crystal & space group & functional & result \\
\hline
Mg2Rh5ZnB2 & No. 127 & r2SCAN & d_NN(Rh–B) 2.13 angstrom; d_NN(Rh–Zn) 2.57 angstrom; d_NN(Mg–B) 2.59 angstrom \\
Ag4Zn4Ga & No. 139 & r2SCAN & d_NN(Zn–Zn) 2.71 angstrom; d_NN(Ag–Ga) 2.77 angstrom \\
BaFeRuAs2 & I-4m2 & r2SCAN & d_NN(Fe–As) 2.43 angstrom; d_NN(Ru–As) 2.43 angstrom; d_NN(Ba–As) 3.43 angstrom \\
Sr2Ni3N2 & No. 64 & r2SCAN & d_NN(Ni–N) 1.77 angstrom; d_NN(Sr–N) 2.64 angstrom \\
Mo2Pt & No. 141 & r2SCAN & d_NN(Mo–Mo) 2.75 angstrom; d_NN(Pt–Pt) 2.75 angstrom \\
LaAg2TeO6 & No. 14 & r2SCAN & d_NN(Te–O) 1.90 angstrom; d_NN(Ag–O) 2.30 angstrom; d_NN(La–O) 2.31 angstrom \\
PaPuZr2N4 & No. 10 & r2SCAN & d_NN(Zr–N) 2.26 angstrom; d_NN(Pa–N) 2.44 angstrom; d_NN(Pu–N) 2.49 angstrom \\
C8H9NO2 & No. 14 & r2SCAN+rVV10 & d_NN(H–O) 0.98 angstrom; d_NN(C–H) 1.08 angstrom; d_NN(C–N) 1.29 angstrom; d_NN(C–O) 1.36 angstrom; d_NN(C–C) 1.38 angstrom \\
La2Pd4InAl3 & No. 115 & r2SCAN & d_NN(Pd–Al) 2.47 angstrom; d_NN(Pd–In) 2.67 angstrom; d_NN(La–Pd) 3.34 angstrom \\
Y2Co2Ni15 & No. 166 & r2SCAN & d_NN(Co–Co) 2.29 angstrom; d_NN(Ni–Ni) 2.35 angstrom; d_NN(Y–Ni) 2.92 angstrom \\
CeMg2TiN4 & No. 31 & r2SCAN & d_NN(Ti–N) 1.93 angstrom; d_NN(Mg–N) 2.08 angstrom; d_NN(Ce–N) 2.22 angstrom \\
Ba2RhIrGa6 & No. 12 & r2SCAN & d_NN(Rh–Ga) 2.45 angstrom; d_NN(Ir–Ga) 2.47 angstrom; d_NN(Ba–Ga) 3.39 angstrom \\